According to transition-state theory on rev-vdW-DF2//r2SCAN+rVV10 (no better than guessing on published processes), the initial uptake of AlCl3 after the inhibitor (dimethylamino)trimethylsilane (100 Pa; a full layer wherever it stays) on clean (110) surface of tungsten in comparison with amorphous SiO2 bearing 4.1 OH per square nanometer (precursor partial pressure 10 Pa) (remark: this method missed its lab check on sticking probabilities; first steps on ideal surfaces, not a film's selectivity; one patch of a glass that a learned potential made; the reference surface relaxed to a lower form; the slab has a lower form; this approach missed its lab check on selectivity; uptake on SiO2 may be too high; uptake on W(110) is rough) has a log10 of the ratio of the uptake rate on W(110) to that on SiO2 at 150 °C of 11.1 and a log10 of the ratio of the uptake rate on W(110) to that on SiO2 at 250 °C of 9.9.